{"compound": "NiSbAs (100)", "space_group": "#31", "system": "9.3 Å thin film", "method": "PBEsol+DMFT", "maximum PM-phase persistent d-shell moment [μ_B]": 0.093, "maximum equal-time d-shell moment [μ_B]": 1.001, "quasiparticle mass renormalization": 1.131}
{"compound": "Cs2NbSBr5", "space_group": "#107", "system": "neutral antisite Br on the S sublattice, 36-atom host supercell, chemical potentials taken from the elemental phases", "method": "r2SCAN+D3(BJ)-ATM", "ΔEf [eV]": -0.53}
{"compound": "β-PbO2 (110)", "space_group": "#136", "system": "14.1 Å thin film", "method": "r²SCAN", "specific surface energy [J/m²]": 0.81}
{"compound": "ScZr2Au6", "space_group": "#12", "method": "MACE-MPA-0 (machine-learned potential)", "ΔHf [eV/atom]": -0.61}
{"compound": "Mn2AlGaGe2", "space_group": "Imma", "method": "GGA-PBEsol", "compression modulus [GPa]": 137}
{"compound": "AlB2As3 (100)", "space_group": "#119", "system": "8.9 Å thin film", "method": "HSE", "remark": "doubtful: the gap is so narrow that the bands may be crossed or inverted", "calculated min. direct gap [eV]": 0.833}
{"compound": "SrMg2PtGe", "space_group": "I4mm", "system": "(100) surface, 6.6 Å film", "method": "HSE", "calculated VBM–CBM gap [eV]": 0.00}
{"compound": "Mo2Ga2C", "space_group": "#194", "method": "r2SCAN+SOC", "ΔHf [eV/atom]": -0.17}
{"compound": "CaPt3Al2", "space_group": "#191", "system": "neutral vacancy on the Al sublattice, 36-atom host supercell, chemical potentials taken from the elemental phases", "method": "r2SCAN+SOC", "remark": "doubtful: it includes the strain energy of another functional's geometry", "ΔEf [eV]": 2.51}
{"compound": "MgZr4Zn", "space_group": "P4/mmm", "system": "Hf substituting for Zr (next to 4 Mg and 8 Zr), 1 in 16", "method": "GGA-PBEsol", "substitutional energy [eV]": 0.09}
{"compound": "FeGeOSe", "space_group": "#29", "system": "isolated sheet, 1L nanosheet", "method": "r2SCAN+rVV10", "remark": "not the ground state", "ΔHf [eV/atom]": -0.63}
{"compound": "VReMoO8", "space_group": "#156", "method": "vdW-DF2", "V/N [Å³ per atom]": 16.2}